Within DFT-r2SCAN, gallium diffusion by exchange with a vacancy in orthorhombic RhSi (rhodium monosilicide) in Pnma, orthorhombic (substitutional on the Si site, paired with a Si vacancy, b < a < c setting) (remark: not checked against measurements) is found to have a solute–vacancy binding energy (positive = attractive) of 0.11 eV.
Within HSE06 ΔSCF on r2SCAN+rVV10 geometries, a C atom (bonded to H, O and 2 C) of intact adsorbed iPrOH on hydroxylated (0001) surface of wurtzite ZnO with 5.6 bridging OH groups per nm² (adsorbate coverage of 0.92 per nm²) (remark: not checked against measurements; the slab has an unscreened polarization field; at best metastable, as a reacted form is lower; a bond of the surface opens) is found to have a ΔBE(C 1s) vs. gas-phase iPrOH C bonded to H, O and 2 C of -2.13 eV.
The reaction NH3(g) + CH3* → NH2* + CH4(g) (exchange with a surface group; the molecule's H atom bonds to the surface group's C atom, and the rest of the molecule stays on the surface) at a surface Ga atom on otherwise clean GaN(10-10), with one In atom in the nearest like top site that isn't bonded to the site (a neighbouring N bears H, 1.32 nm² cell) was studied in transition-state theory on r2SCAN+rVV10 (remark: not checked against measurements; a higher saddle may lie on the way; the barrier may be largely the molecule's release from another site; the saddle may be that of another motion), where its log10 of the reaction rate per free site in s⁻¹ from the gas at 1 Torr and 700 °C equals 3.1, its log10 of the reaction rate per free site in s⁻¹ from the gas at 1 Torr and 900 °C equals 3.2, its log10 of the reaction rate per free site in s⁻¹ from the gas at 1 Torr and 1100 °C equals 3.2, its log k (base 10, s⁻¹) referenced to the adsorbed state, T = 700 °C equals 6.5, its log k (base 10, s⁻¹) referenced to the adsorbed state, T = 900 °C equals 7.9 and its log k (base 10, s⁻¹) referenced to the adsorbed state, T = 1100 °C equals 8.9.
Within DD-PBE0 on HSE06 geometries, Ca_{Ga}-Fe_{Ga} in wurtzite gallium mononitride (charge -1, spin 5/2, about Cs symmetry, nucleus: Fe with 4 N at 1.89 to 2.00 Å, part of the defect and with the most spin) is found to have a N↑ − N↓ in the atom's Voronoi cell of 4.025 electrons.
O_{i}-V_{Y} in cubic Al2Y in Fd-3m, cubic was studied in RPBE (remark: not checked against measurements), where its formation energy above that of the most favorable O site, at the Al-rich extreme where the formation energy of a native defect falls to zero equals 0.17 eV, its formation energy above that of the most favorable O site, at the Y-rich extreme where the formation energy of a native defect falls to zero equals 2.50 eV and its formation energy relative to the most stable O site, at the midpoint of the chemical potential range equals 1.33 eV.
La_{Zr} in orthorhombic ZrSi2 (zirconium disilicide) in Cmcm, orthorhombic was studied in DFT-r2SCAN (remark: not checked against measurements), where its solution energy of La relative to bulk La and bulk Zr equals 1.84 eV.
heavily bromine-doped In2O3 (Ia-3) with 4.17% oxygen-site substitution (1.9×10²¹ cm⁻³) (periodic charge-neutral doping, pristine r2SCAN lattice constants) was studied in DFT-r2SCAN (remark: not checked against measurements), where its mean normal strain (εxx + εyy + εzz)/3 on freeing the cell equals 1.383 %, its relative change in lattice parameter per unit dopant concentration equals 7.24 Å^3 and its theoretical energy gap change attributable purely to doping-induced lattice strain equals -0.235 eV.
The band of the symmetric Ir-C stretch of CH bonded to two C and Ir (one mode per cell) at the reacting site after the step O-H* + Ir(MeCp)(chd) → O-Ir(chd)* + MeCpH (chd = 1,3-cyclohexadiene) on (101)-oriented alpha-cristobalite SiO2 with 4.9 Q3 Si-OH surface sites per nm² (1.6 nm² per periodic cell) was studied in DFT-PBEsol (remark: not checked against measurements; the product may have lower forms), where its integrated IR absorption intensity per cell, polarised along the surface normal equals 2.0 km/mol.
Within PBEsol on r2SCAN geometries, bismuth diffusion by exchange with a vacancy in cubic IrAl in Pm-3m, cubic (Al-site substitutional–vacancy pair, vacancy also on the Al site) (remark: the same calculation in r2SCAN missed its lab check; an upper bound) is found to have an extrinsic diffusion activation energy (fixed vacancy concentration) of 1.37 eV.
Within RPBE//rev-vdW-DF2, the dissociation of adsorbed SiH3CH3 into adsorbed CH3 and SiH3 on Si-terminated CoSi2(111) with 5.4 preadsorbed Co atoms per nm² (slab cell with a surface area of 1.12 nm²) (remark: the program warned about an electronic state; only an estimate, as no saddle converged) is found to have an Ea of the reverse step, with the products adsorbed apart as the reference of 1.16 eV.
a near-interface V_O at Si(001)/SiO2, interface model 3 (5.7 Å into the amorphous SiO2 from interface 1, total charge 0, reaction: Si-Si + H2O → Si-OH + H-Si) was studied in RPBE + transition-state theory with a kT/h prefactor (remark: one path at one site in one model; not checked against measurements), where its log10 of the zero-point-energy-corrected forward reaction frequency in Hz (s⁻¹) at 125 °C equals -10.5, its log10 of the zero-point-energy-corrected forward reaction frequency in Hz (s⁻¹) at 400 °C equals -0.7, its log10 kr (s⁻¹, ZPE-corrected, T = 125 °C) equals -23.6 and its log10 kr (s⁻¹, ZPE-corrected, T = 400 °C) equals -8.5.
Within ωB97M-V//ωB97X-D3(BJ), the product-side complex on the gas-phase ligand-exchange pathway from WO2Cl2 + GeH4 to WH(O)2Cl + GeH3Cl (spin multiplicity 1) (remark: not checked against measurements) is found to have an enthalpy at 298 K with respect to the infinitely separated reactants of 33.1 kJ/mol.
Within RPBE//r2SCAN+rVV10, the etch step (*Ge)(*GeH)2Ge• + PF5(g) → (*Ge)(*GeH)2GeF + PF4(g) (the dangling bond taking F from PF5) on Ge(110), with one H on each top Ge atom (1.36 nm² cell) (remark: not checked against measurements) is found to have a reaction energy from separated reactants to separated products of 0.47 eV, a reaction energy before product desorption (relative to isolated reactants) of 0.54 eV and a desorption energy E_des of the volatile product of -0.07 eV.
Within HSE06 ΔSCF on r2SCAN geometries, Hg on Mg's site in MgO in Fm-3m (charge 0, atom: Mg with 6 O at 1.98 to 2.12 Å, 4.3 Å from the defect) (remark: such values missed their lab check, which had only other elements; the frozen core may make Mg's shifts 10 to 20% too large) is found to have a Mg 2p BE shift vs. pristine crystal of -0.25 eV.
BAs:C (F-43m, [C] = 2.3×10²¹ cm⁻³, 6.25% of the B sublattice) (periodic charge-neutral doping, pristine r2SCAN lattice constants, SOC not included) was studied in TASK on r2SCAN geometries (remark: not checked against measurements), where its Fermi level position above the conduction band edge of the undoped host in the rigid-band approximation (RBA) at the same electron count equals 0.464 eV and its Fermi-level DOS of the undoped crystal in the rigid-band approximation (RBA) at the same electron density n equals 8.9e+21 per eV per cm³.
Al(F) Σ11 (113)/[1-10] symmetric tilt grain boundary, fcc Al host with F at the boundary (one solute per 0.93 nm² of boundary area) was studied in DFT-r2SCAN (remark: this method missed its lab check), where its segregation energy from its most stable form, off the lattice sites beside an empty Al site, in bulk Al (negative if bound) (most stable site) equals -0.54 eV.
Within B2GP-PLYP-D3(BJ)//ωB97X-D3(BJ), H atom elimination from SbH2(NiPr2) upon gas-phase electron capture to leave the SbH(NiPr2)⁻ anion (remark: not checked against measurements) is found to have a thermochemical onset at 0 K of 1.47 eV.
the gas-phase ion-pair formation e⁻ + MnCp(CO)2(OH2) → Mn(CO)2(OH2)⁺ + Cp⁻ + e⁻ was studied in r2SCAN-D4//ωB97X-D3(BJ) (remark: not checked against measurements), where its thermochemical onset at 0 K equals 8.43 eV.
Within r2SCAN on HSE06 geometries, S on C's site next to interstitial N in 4H-SiC in P63mc (4H polytype, charge 0, spin 1/2, on the hexagonal site of C, about C1 symmetry, nucleus: S with 1 N at 1.59 Å and 3 Si at 2.07 to 2.37 Å, part of the defect, 2.14 Å from the atom with the most spin) (remark: this charge is never the stable one; the isotropic part lacks core polarization) is found to have an isotropic component of the sulfur-33 hyperfine interaction of 33.1 MHz and a dipolar part T of the ³³S hyperfine tensor (A∥ = A_iso + 2T) of 2.08 MHz.
The recoil ejection of Cl from the surface of initially bare amorphous InGaZnO4, then with 3.4 HCl per nm² added (Cl atom 0.01 Å below the topmost atom, with 1 Cl-In bond to the surface, recoil along the outward surface normal, 1.16 nm² cell, 0 K) was studied in HSE06 on r2SCAN geometries (remark: not checked against measurements; a learned potential made the glass), where its frozen-geometry removal energy E_rem of neutral Cl equals 4.06 eV.
Within r2SCAN on HSE06 geometries, Fe_{B} in cubic BN (boron nitride) in F-43m, cubic (charge -1, spin 2, about D2d symmetry, nucleus: B with 4 N at 1.50 to 1.59 Å, 2.6 Å from the atom with the most spin, mean of 8 alike) is found to have a boron-11 quadrupole coupling constant (QCC) of -0.62 MHz and a N↑ − N↓ in the atom's Voronoi cell of 0.011 electrons.
Within DFT-PBEsol, diffusion of the pair of substitutional B and a vacancy on Si sites along the coincidence interface of tetragonal MoSi2(110) with Ta-terminated WC-type TaN(0001) (matched at 4:9 surface cells, rotated by 0.1°, TaN strained by 2.8% and 2.5%) (remark: the same calculation in r2SCAN missed its lab check; an idealized interface) is found to have a point-defect segregation energy from bulk MoSi2 (negative if exothermic) of -2.32 eV.
Within rev-vdW-DF2, the reaction Ru(cymene)(tmm)* + O* → Ru(CH2C(CH)CH2)(cymene)* + OH* on Ru(0001) precovered with 5.0 O per nm² (1.59 nm² cell, cymene: p-cymene, tmm: trimethylenemethane) (remark: this method missed its lab check on clean surfaces' barriers; the clean surface's cell may differ in width) is found to have a ΔΔE_TS (covered − clean, each vs. gas phase) of 0.46 eV.
Mo(NH3)P(PF3)3* → Mo(NH3)(PF3)3* + P* on the Mo/N-terminated β-Mo2N(001) surface was studied in RPBE//rev-vdW-DF2 (remark: this method puts whole depositions too far uphill), where its ΔE_rxn (species adsorbed separately) equals -0.34 eV.
S_{O}-V_{O} in o-hafnium(IV) oxide in Pca21, orthorhombic (lowest-energy structure on the migration pathway) was studied in DFT-PBEsol (remark: a rival form or path lies close; not checked against measurements), where its P_min (q = 0), lowest principal value of the elastic dipole tensor Pij (P > 0 for expansion) equals -1.9 eV, its median of the three elastic dipole tensor eigenvalues for the defect with charge 0 (positive when the crystal tends to expand) equals 7.4 eV and its elastic dipole tensor, max. principal value (q = 0, > 0 for expansion) equals 19.6 eV.
the gas-phase reaction SiCl(CH3)(OCH3)2 + CH3OH → SiCl(OCH3)3 + CH4 was studied in ωB97M-V//ωB97X-D3(BJ) (remark: this method missed its lab check on activation energies), where its enthalpy of the singlet transition state relative to the separated reactants at 298 K equals 152.6 kJ/mol.
Within DFT-r2SCAN, an N atom (bonded to 1 N at 1.36 Å and 3 Ti at 2.03 to 2.04 Å; bonded to the added N; in the electrode's outer plane) at N on O's site (0.7 Å outside the electrode's outer plane) in a stack of m-phase ZrO2(010) film between TiN(001) contacts with 5.5 added oxygen atoms per square nanometer (remark: one small model of the interface; includes a wider rearrangement of the stack; atoms move off their sites) is found to have a ground-state Bader charge of N of -1.00 e.
Au_{Ni} in trigonal Ni2Al3 in P-3m1, trigonal was studied in optB86b-vdW on r2SCAN geometries (remark: not checked against measurements), where its solution energy of Au relative to bulk Au and bulk Ni equals 0.75 eV.
Within DFT-HSE06, Co_{i} migration in monoclinic zirconium(IV) oxide (path: the lowest for long-range travel along one line, charge +2) (remark: a change of spin could lower the barrier; a rival form or path lies close; the supercell may bias an open shell's anisotropy; not checked against measurements) is found to have a rate of change of the diffusion barrier with equibiaxial tensile strain in the (001) plane of -108 meV/% and a slope of the hopping barrier versus tensile strain for uniaxial loading along [100] of 2 meV/%.
Li-B codoped zincblende ZnO with 25% and 25% of the cations replaced, respectively (zero stress, one Zn24Li12B12O48 special quasirandom structure (SQS)) was studied in DFT-PBEsol (remark: not checked against measurements), where its unit-cell dimension a equals 4.311 Å.
the gas-phase transition state leading from PtCl2(CO)2 and HBr to the oxidative-addition product PtHBrCl2(CO)2 (along the singlet reaction coordinate) was studied in ωB97X-D3(BJ), where its imaginary frequency ν‡ (absolute value) equals 650 1/cm and its Hirshfeld partial charge summed over the first reactant's atoms equals 0.10 e.
Within HISS, Sn_{Zn} in zinc-blende ZnTe (spin magnetic moments of 1 and 0 μB in charge states +1 and 0, respectively) (remark: such values missed their lab check) is found to have a lattice relaxation energy in charge state +1, starting from the relaxed structure of charge state 0 of 0.29 eV, a Huang–Rhys factor for lattice relaxation after the charge-state change 0 → +1, evaluated in charge state +1 of 20, a ħΩ (charge +1, +1/0 configuration coordinate) of 14 meV, a lattice relaxation energy in charge state 0, starting from the relaxed structure of charge state +1 of 0.31 eV, a Huang–Rhys factor for lattice relaxation after the charge-state change +1 → 0, evaluated in charge state 0 of 21 and a ħΩ (charge 0, +1/0 configuration coordinate) of 14 meV.